First-principles data

Task: estimate the r2SCAN result for HfCu<sub>6</sub>Al in Pmm2.
Answer: second-order elastic constant C<sub>44</sub> 6.0 GPa, second-order elastic constant C<sub>55</sub> 57.0 GPa and second-order elastic constant C<sub>66</sub> 20.1 GPa

Task: estimate the r2SCAN result for Y<sub>3</sub>Rh<sub>3</sub>In<sub>2</sub>Sn in Amm2.
Answer: second-order elastic constant C<sub>44</sub> 19.1 GPa, second-order elastic constant C<sub>55</sub> 49.5 GPa and second-order elastic constant C<sub>66</sub> 50.5 GPa

Task: estimate the r2SCAN result for LaRhIn<sub>2</sub> in Cmcm.
Answer: second-order elastic constant C<sub>44</sub> 44.4 GPa, second-order elastic constant C<sub>55</sub> 61.4 GPa and second-order elastic constant C<sub>66</sub> 13.7 GPa

Q: What does r2SCAN give for Rb<sub>2</sub>HgB<sub>9</sub>Se<sub>9</sub> in P-1?
A: The second-order elastic constant C<sub>45</sub> is -1.8 GPa, the second-order elastic constant C<sub>46</sub> is -1.7 GPa and the second-order elastic constant C<sub>56</sub> is 1.1 GPa.